First-principles data

r2SCAN on HSE06 geometries gives an O vacancy defect in rutile stannic oxide (charge +1, spin 1/2, about C2v symmetry, nucleus: Sn with 6 O at 2.05 to 2.08 Å, 3.78 Å from the atom with the most spin, mean of 2 alike) (remark: the isotropic part lacks core polarization) an a_iso(¹¹⁹Sn) of -203 MHz and an axial component b of the tin-119 hyperfine tensor (A∥ = A_iso + 2b) of -0.07 MHz.